- Gd5Ru2O12 (C2/m): r2SCAN attenuation length at a wavelength of 30.4 nm from time-dependent DFT 12.4 nm, attenuation length at a wavelength of 58.4 nm from time-dependent DFT 9.9 nm, TDDFT reflectance at 30.4 nm 2.54 %, TDDFT reflectance at 58.4 nm 5.1 %